DFT results

r2SCAN+rVV10 gives amorphous 72In<sub>2</sub>O<sub>3</sub>·28Ga<sub>2</sub>O<sub>3</sub> (remark: a learned potential made the glass) a density of 6.415 g/cm³, a Young's modulus of 103 GPa, a mean coordination of the cations of 5.26, a mean bond length of 2.086 Å and a formation energy of -1.83 eV/atom.

r2SCAN predicts that a-Si<sub>0.45</sub>B<sub>0.36</sub>Al<sub>0.19</sub>O<sub>0.774</sub>N<sub>0.634</sub> (remark: a learned potential made the glass) has a static dielectric constant of 6.57.

r2SCAN with HSE06's shift gives a-Ge<sub>37</sub>As<sub>28</sub>Te<sub>5</sub>S<sub>30</sub> (remark: a learned potential made the glass) a refractive index at 1550 nm of 3.612.

r2SCAN+rVV10 gives a-Zr<sub>0.91</sub>Hf<sub>0.09</sub>O<sub>0.8</sub>N<sub>0.8</sub> (remark: a learned potential made the glass) a density of 6.019 g/cm³, a Young's modulus of 159 GPa, a mean coordination of the cations of 6.05, a mean bond length of 2.163 Å and a formation energy of -2.64 eV/atom.

r2SCAN gives amorphous 52.9HfO<sub>2</sub>·26.5Sc<sub>2</sub>O<sub>3</sub>·20.6Ta<sub>2</sub>O<sub>5</sub> (remark: a learned potential made the glass) a static dielectric constant of 20.7.

r2SCAN+rVV10 gives amorphous 37In<sub>2</sub>O<sub>3</sub>·63SnO<sub>2</sub> (remark: a learned potential made the glass) a density of 6.731 g/cm³, a Young's modulus of 115 GPa, a mean coordination of the cations of 5.79, a mean bond length of 2.119 Å and a formation energy of -1.77 eV/atom.

r2SCAN+rVV10 predicts that a-Si<sub>0.62</sub>Al<sub>0.22</sub>B<sub>0.16</sub>O<sub>0.525</sub>N<sub>0.857</sub> (remark: a learned potential made the glass) has a density of 2.820 g/cm³, a Young's modulus of 180 GPa, a mean coordination of the cations of 3.88, a mean bond length of 1.707 Å and a formation energy of -1.72 eV/atom.

r2SCAN+rVV10 predicts that a-Ge<sub>25</sub>Se<sub>8</sub>S<sub>67</sub> (remark: a learned potential made the glass) has a density of 2.668 g/cm³, a Young's modulus of 11.9 GPa, a mean coordination of 2.50, a mean bond length of 2.219 Å and a formation energy of -0.191 eV/atom.

r2SCAN with HSE06's shift gives a-Ge<sub>22</sub>As<sub>20</sub>Se<sub>58</sub> (remark: a learned potential made the glass; this method failed a lab check: Tauc gap, between like materials) a calculated Tauc gap of 1.61 eV.

r2SCAN predicts that amorphous 66.7SiO<sub>2</sub>·16.7B<sub>2</sub>O<sub>3</sub>·16.7Na<sub>2</sub>O (remark: a learned potential made the glass) has a static dielectric constant of 4.86.

r2SCAN predicts that amorphous 30.7In<sub>2</sub>O<sub>3</sub>·35.3HfO<sub>2</sub>·24.8SnO<sub>2</sub>·9.2WO<sub>3</sub> (remark: a learned potential made the glass) has a static dielectric constant of 17.4.

r2SCAN with HSE06's shift gives a-Hf<sub>0.51</sub>La<sub>0.29</sub>Sc<sub>0.2</sub>O<sub>0.702</sub>N<sub>0.702</sub> (remark: a learned potential made the glass) a calculated Tauc gap of 3.17 eV and a refractive index at 633 nm of 2.441.

r2SCAN+rVV10 gives amorphous 44.4HfO<sub>2</sub>·32.1SiO<sub>2</sub>·14.2Nb<sub>2</sub>O<sub>5</sub>·9.3Y<sub>2</sub>O<sub>3</sub> (remark: a learned potential made the glass) a density of 5.868 g/cm³, a Young's modulus of 98.1 GPa, a mean coordination of the cations of 5.64, a mean bond length of 2.022 Å and a formation energy of -3.33 eV/atom.

r2SCAN with HSE06's shift predicts that amorphous 76.1SnO<sub>2</sub>·8.7In<sub>2</sub>O<sub>3</sub>·15.2ZrO<sub>2</sub> (remark: a learned potential made the glass) has a refractive index at 633 nm of 2.075.

r2SCAN+rVV10 predicts that amorphous Al60Hf28Si12 oxynitride with 44% N (remark: a learned potential made the glass) has a density of 5.426 g/cm³, a Young's modulus of 173 GPa, a mean coordination of the cations of 4.73, a mean bond length of 1.937 Å and a formation energy of -2.43 eV/atom.

r2SCAN gives amorphous 24.5Ga<sub>2</sub>O<sub>3</sub>·40.6SiO<sub>2</sub>·15.4In<sub>2</sub>O<sub>3</sub>·19.6SnO<sub>2</sub> (remark: a learned potential made the glass) a static dielectric constant of 10.7.

r2SCAN with HSE06's shift predicts that amorphous 46.7SnO<sub>2</sub>·17.3In<sub>2</sub>O<sub>3</sub>·16Ga<sub>2</sub>O<sub>3</sub>·20SiO<sub>2</sub> (remark: a learned potential made the glass) has a calculated Tauc gap of 2.86 eV and a refractive index at 633 nm of 1.948.

r2SCAN predicts that amorphous Ni58N18Pd18P6 (remark: a learned potential made the glass) has a density of 8.419 g/cm³, a mean coordination of 10.3, a mean bond length of 2.463 Å and a formation energy of 0.0294 eV/atom.

r2SCAN gives a-Si<sub>57</sub>H<sub>43</sub> (1.769 g/cc) (remark: a learned potential made the glass) a static dielectric constant of 8.15.

r2SCAN with HSE06's shift predicts that amorphous Al71Ba19Hf10 oxide (remark: a learned potential made the glass) has a calculated Tauc gap of 5.75 eV and a refractive index at 633 nm of 1.723.

r2SCAN with HSE06's shift gives amorphous Si24Ge15Se51S10 (remark: a learned potential made the glass) a refractive index at 1550 nm of 2.345.

r2SCAN+rVV10 gives a-Ge<sub>20</sub>Si<sub>50</sub>Se<sub>30</sub> (remark: a learned potential made the glass) a density of 3.645 g/cm³, a Young's modulus of 61.9 GPa, a mean coordination of 3.38, a mean bond length of 2.375 Å and a formation energy of -0.0384 eV/atom.

r2SCAN predicts that amorphous 85.7HfO<sub>2</sub>·5.7Y<sub>2</sub>O<sub>3</sub>·4.6La<sub>2</sub>O<sub>3</sub>·4Al<sub>2</sub>O<sub>3</sub> (remark: a learned potential made the glass) has a static dielectric constant of 18.4.

r2SCAN+D3 gives amorphous Ge24Se56.2Te19.8 (remark: a learned potential made the glass) a formation energy of -0.111 eV/atom.